monoclinic zirconium dioxide in P21/c, monoclinic, Ag_Zr, charge +2, spin 1/2, about C1 symmetry, nucleus: Zr with 7 O at 2.03 to 2.28 Å, 2.17 Å from the atom with the most spin by HSE (remark: a lower, rearranged state exists; the isotropic part is numerically unsure by about 3 MHz; the isotropic part lacks core polarization) => isotropic ⁹¹Zr HFCC 11.9 MHz
HZO (HfZrO4) in Pc, monoclinic, (Al_Hf + Al_Hf) complex, polar orthorhombic phase, Hf and Zr in alternate (001) planes, charge -1, spin 1/2, about C1 symmetry, nucleus: Zr with 7 O at 2.05 to 2.35 Å, 3.52 Å from the atom with the most spin by HSE (remark: this charge is never the stable one; the isotropic part is numerically unsure by about 3 MHz; the isotropic part lacks core polarization) => isotropic ⁹¹Zr HFCC 2.95 MHz
wurtzite AlN in P63mc, Hf on Al's site next to Zr on Al's site, charge +1, spin 1/2, about C1 symmetry, nucleus: Zr with 4 N at 2.04 to 2.10 Å, part of the defect and with the most spin by r²SCAN on HSE06 geometries (remark: hardly checked against measurements for such a metal; much of the isotropic part may be the PAW potential's error; the isotropic part is numerically unsure by about 3 MHz; the orbital term is left out, and may be large; the isotropic part lacks core polarization; in a test radical the isotropic part was over 25% off the all-electron value) => isotropic ⁹¹Zr HFCC -35.3 MHz
ZrSiO4 in I41/amd, N on O's site next to Y on Zr's site, charge 0, spin 1, about Cs symmetry, nucleus: Zr with 7 O at 2.06 to 2.30 Å and 1 N at 2.26 Å, 2.26 Å from the atom with the most spin by HSE (remark: the isotropic part is numerically unsure by about 3 MHz; the isotropic part lacks core polarization) => isotropic ⁹¹Zr HFCC 9.98 MHz